DFT results

Q: What does DFT (r2SCAN) give for Sc2MgAg2Au2In (#115)?
A: The interband ε2 (0.5 eV) is 53, the interband ε2 (0.75 eV) is 43, the interband ε2 (1 eV) is 40, the interband ε2 (1.25 eV) is 25, the interband ε2 (1.5 eV) is 17 and the interband ε2 (2 eV) is 9.7.

Task: estimate the DFT (r2SCAN) result for TiRh4Zn3 (#139).
Answer: interband ε2 (3 eV) 20 and interband ε2 (5 eV) 7.9

Q: What does DFT (r2SCAN) give for Ti3RuIr2 (#123)?
A: The interband ε2 (0.5 eV) is 48, the interband ε2 (0.75 eV) is 33, the interband ε2 (1 eV) is 26, the interband ε2 (1.25 eV) is 23, the interband ε2 (1.5 eV) is 21 and the interband ε2 (2 eV) is 27.

Task: estimate the DFT (r2SCAN) result for LaAgSi (#186).
Answer: interband ε2 (3 eV) 11 and interband ε2 (5 eV) 7.7